Computed values

Formula, Space group, System, Theory, Remark, Result
CsClF6, R-3, "(0001) biaxial strain, ε = +1.6%", r2SCAN+D3(BJ)-ATM, -, strain energy 0.994 meV atom⁻¹; average in-plane stress (tensile positive) 0.551 GPa
ZnInGaSe4, I-4, -, GGA-PBEsol, -, m_e* 0.11 m_0
Hf2N2Se, Immm, -, LDA, doubtful: it includes the strain energy of another functional's geometry, E_f -1.84 eV atom⁻¹
GeSi4C5, I-4, -, GGA-PBEsol, -, directionally averaged hole effective mass (harmonic mean) 0.468 m_0; G_VRH 179.4 GPa; E_VRH 420.7 GPa; elastic stiffness constant C11 416.5 GPa; elastic stiffness constant C12 92.80 GPa